## gaseous AlCl2(SH), name: dichloro(sulfanyl)aluminium
ωB97M-V//ωB97X-D3(BJ) results
S 3p character of the vertically ionized orbital: 90 %
Cl 3p character of the vertically ionized orbital: 5 %
RMS radius of the vertically ionized orbital: 1.5 Å

## gaseous Hf(SMe)4, name: tetrakis(methanethiolato)hafnium
ωB97M-V//ωB97X-D3(BJ) results
S 3p character of the vertically ionized orbital: 89 %
H 1s character of the vertically ionized orbital: 5 %
RMS radius of the vertically ionized orbital: 2.4 Å

## gaseous SnCl3(SMe), name: trichloro(methanethiolato)tin
ωB97M-V//ωB97X-D3(BJ) results
S 3p character of the vertically ionized orbital: 88 %
H 1s character of the vertically ionized orbital: 5 %
RMS radius of the vertically ionized orbital: 1.5 Å

## gaseous SH, name: sulfanyl radical
ωB97M-V//ωB97X-D3(BJ) results
S 3p character of the vertically ionized orbital: 100 %
RMS radius of the vertically ionized orbital: 1.2 Å